Computed values

interstitial H at the metastable form of the coincidence interface of Al-terminated θ-CuAl2(001) with N-terminated WC-type TaN(0001), one solute atom per 1.08 nm², matched at 3:15 surface cells, rotated by 15°, TaN strained by 0.1% and -3.7% | r2SCAN meta-GGA (remark: not checked against measurements; an idealized interface, with no sites tried inside the TaN; the clean interface may be only metastable; a lower structure may exist) | minimum segregation energy over all sites, referenced to an interstitial site in bulk CuAl2 (negative = attractive): -0.50 eV
interstitial N at the metastable form of the Σ5 (310)[001] symmetric tilt grain boundary in θ-CuAl2, 1 solute atom per 0.91 nm² | r2SCAN meta-GGA (remark: not checked against measurements; a lower structure may exist) | minimum segregation energy over all sites, referenced to an interstitial site in bulk CuAl2 (negative = attractive): -0.52 eV